Simulation summary

According to r2SCAN meta-GGA, Na2Sn(C2O4)2 (C2/c, no. 15) has a n(Sn 5s) per atom summed over filled states of 1.8, a centre of gravity of the occupied Sn 5s states with respect to the top of the valence band of -3.35 eV, a n(Sn 5p) per atom summed over filled states of 1.1, a centre of gravity of the occupied Sn 5p states with respect to the top of the valence band of -3.49 eV, a n(C 2p) per atom summed over filled states of 1.9 and a centre of gravity of the occupied C 2p states with respect to the top of the valence band of -6.95 eV.
According to r2SCAN+U, Bi2FeTiO6 (P21/c) has a n(Ti 3d) per atom summed over filled states of 1.9, a centre of gravity of the occupied Ti 3d states with respect to the top of the valence band of -4.33 eV, a n(O 2p) per atom summed over filled states of 5.0 and a centre of gravity of the occupied O 2p states with respect to the top of the valence band of -3.66 eV.
At the r2SCAN+rVV10 level, NaPb2BiCl8 (P2/m, no. 10) shows a n(Pb 6s) per atom summed over filled states of 2.0, a centre of gravity of the occupied Pb 6s states with respect to the top of the valence band of -6.03 eV, a n(Pb 6p) per atom summed over filled states of 1.2, a n(Bi 6s) per atom summed over filled states of 2.0, a centre of gravity of the occupied Bi 6s states with respect to the top of the valence band of -9.30 eV and a n(Bi 6p) per atom summed over filled states of 1.8.
At the r2SCAN+rVV10 level, Sn2SCl2 (P2_1/m, no. 11) shows a n(Sn 5s) per atom summed over filled states of 1.8, a centre of gravity of the occupied Sn 5s states with respect to the top of the valence band of -5.49 eV, a n(Sn 5p) per atom summed over filled states of 1.6, a n(S 3p) per atom summed over filled states of 4.6, a centre of gravity of the occupied S 3p states with respect to the top of the valence band of -2.45 eV and a n(Cl 3p) per atom summed over filled states of 5.4.
According to r2SCAN+rVV10, Ba6S2I3Br (C2/m, no. 12) has a n(Br 4p) per atom summed over filled states of 5.7 and a barycentre of the filled part of the Br 4p band referenced to the Fermi energy of -6.50 eV.
According to r2SCAN meta-GGA, EuCu2Si2 (I4/mmm) has a n(Si 3p) per atom summed over filled states of 3.1 and a barycentre of the filled part of the Si 3p band referenced to the Fermi energy of -3.20 eV.
According to r2SCAN meta-GGA, Sr5Pb4 (Pnma, no. 62) has a n(Pb 6s) per atom summed over filled states of 1.8, a barycentre of the filled part of the Pb 6s band referenced to the Fermi energy of -8.10 eV, a n(Pb 6p) per atom summed over filled states of 3.7 and a barycentre of the filled part of the Pb 6p band referenced to the Fermi energy of -1.17 eV.
According to r2SCAN meta-GGA, RhGaGe (F-43m, no. 216) has a n(Rh 4d) per atom summed over filled states of 8.4, a barycentre of the filled part of the Rh 4d band referenced to the Fermi energy of -2.84 eV, a n(Ga 4s) per atom summed over filled states of 1.1, a barycentre of the filled part of the Ga 4s band referenced to the Fermi energy of -6.63 eV, a n(Ga 4p) per atom summed over filled states of 1.9 and a barycentre of the filled part of the Ga 4p band referenced to the Fermi energy of -4.07 eV.
According to r2SCAN+rVV10, ZnIn2SeS3 (P1, no. 1) has a n(Zn 3d) per atom summed over filled states of 10, a centre of gravity of the occupied Zn 3d states with respect to the top of the valence band of -6.15 eV, a n(In 5s) per atom summed over filled states of 1.0, a centre of gravity of the occupied In 5s states with respect to the top of the valence band of -6.16 eV, a n(In 5p) per atom summed over filled states of 1.6 and a n(Se 4p) per atom summed over filled states of 4.6.
At the r2SCAN meta-GGA level, Mg5Ga5Sn (P-6m2, no. 187) shows a n(Sn 5p) per atom summed over filled states of 3.8 and a barycentre of the filled part of the Sn 5p band referenced to the Fermi energy of -2.49 eV.
At the r2SCAN meta-GGA level, Bi2ZnSnO6 (P2_1/c, no. 14) shows a n(Bi 6s) per atom summed over filled states of 1.8, a centre of gravity of the occupied Bi 6s states with respect to the top of the valence band of -8.23 eV, a n(Bi 6p) per atom summed over filled states of 1.3, a centre of gravity of the occupied Bi 6p states with respect to the top of the valence band of -3.76 eV, a n(Zn 3d) per atom summed over filled states of 9.9 and a centre of gravity of the occupied Zn 3d states with respect to the top of the valence band of -4.76 eV.
At the r2SCAN+rVV10 level, C8H13Br2NO4 (P2_1, no. 4) shows a n(C 2p) per atom summed over filled states of 2.8, a centre of gravity of the occupied C 2p states with respect to the top of the valence band of -4.66 eV, a n(H 1s) per atom summed over filled states of 0.7, a centre of gravity of the occupied H 1s states with respect to the top of the valence band of -4.94 eV, a n(O 2p) per atom summed over filled states of 4.4 and a centre of gravity of the occupied O 2p states with respect to the top of the valence band of -3.24 eV.